DFT results

With RPBE, we obtain for Ti solute at the Σ9 (221)[1-10] STGB in bcc W (GB solute coverage = 1.11 atoms nm⁻²) (remark: the same calculation in r2SCAN missed its lab check) an impurity segregation energy at its preferred segregation site, relative to its preferred site in bulk tungsten (negative if bound) of -0.15 eV.